DFT results

adsorbate-free Cu (111) facet, C atom (in C11H10Co2O5; bonded to 2 C and 2 Co) of the adsorbed product of the step CCTBA → CO* + C11H10Co2O5* (CCTBA dissociates at its Co-C bond), surface coverage 1.14 nm⁻² by RPBE ΔSCF on r2SCAN+rVV10 geometries (remark: not checked against measurements; the product may have lower forms) → core-level C 1s binding-energy shift (relative to C bonded to 2 C and 2 Co in gaseous CCTBA, after adding the adsorbate-free surface's work function) -1.69 eV
bare monoclinic ZrO2(-111), C atom (bonded to H and 2 C; one of 5 alike) of intact adsorbed aniline, coverage 0.75 per nm² by r2SCAN ΔSCF on r2SCAN+rVV10 geometries (remark: not checked against measurements) → C 1s core-level shift (CLS) vs. C bonded to H and 2 C in gas-phase aniline, averaged over 5 such atoms 0.12 eV, initial-state part of the C 1s shift (relative to C bonded to H and 2 C in gaseous aniline, a mean over 5 such atoms) 1.21 eV, final-state (screening) part of the C 1s shift (relative to C bonded to H and 2 C in gaseous aniline, a mean over 5 such atoms) -1.09 eV